We ran rev-vdW-DF2 on MoOI3/MoSi2(10-11) (hexagonal phase, Si termination) (remark: the surface itself rearranges) and found that its nearest surface Si distance from adsorbate Mo is 2.55 angstrom, its shortest Mo-Mo bond length at the adsorbate/surface interface is 2.57 angstrom, its nearest surface Si distance from adsorbate I is 2.55 angstrom, its nearest surface Si distance from adsorbate O is 1.73 angstrom, its nearest surface Mo distance from adsorbate O is 2.14 angstrom and its longest Mo-I bond length in the adsorbate is 3.04 angstrom.